At the r²SCAN+rVV10 level, the band of the symmetric Si-H stretch of SiH3 bonded to Ge (one mode per cell) at the reacting site after the step Si2H6(g) → SiH3* + SiH3* (at the two atoms of one dimer (bare Si and bare Ge)) on otherwise H-covered Si(001)-2×1 (2.4 nm² cell) (remark: the product may have lower forms) shows a harmonic vibrational frequency of 2200 cm^-1, an anharmonic vibrational frequency in the Morse approximation of 2124 cm^-1 and a harmonic frequency with H replaced by D of 1565 cm^-1. At the HISS + transition-state theory with a kT/h prefactor level, a dangling bond on an N atom bonded to two Al and one Ga, near SiO2/polar-Al0.25Ga0.75N interfaces (0.8 Å into the Al0.25Ga0.75N from interface 2, the N face, (000-1), of Al0.25Ga0.75N against SiO2, total charge 0, reaction: N• + H2 → N-H + H) (remark: one path at one site in one model; not checked against measurements) shows a log10(k_rev/s⁻¹) with zero-point energy correction at 125 °C of 4.1 and a log10(k_rev/s⁻¹) with zero-point energy correction at 400 °C of 7.9. At the HSE06 hybrid DFT level, the V_O-V_Zr complex in monoclinic ZrO2 in P21/c (charge -3, spin 1/2, on the O site with 3 Zr at a mean 2.09 Å, about C1 symmetry, nucleus: Zr with 7 O at 2.06 to 2.28 Å, 3.39 Å from the atom with the most spin) (remark: hardly checked against measurements for such a metal; much of the isotropic part may be the PAW potential's error; the isotropic part is numerically unsure by about 3 MHz; the orbital term is left out, and may be large; the isotropic part lacks core polarization) shows an isotropic component of the ⁹¹Zr hyperfine tensor of -10.2 MHz. At the r2SCAN meta-GGA level, oxygen vacancy in amorphous indium–gallium oxide (In:Ga atomic ratio 1:1) (sample average) (remark: a learned potential made the glass; not checked against measurements) shows a macroscopic migration barrier, highest saddle on the easiest long-range path minus deepest-site energy, q = +2 of 1.40 eV.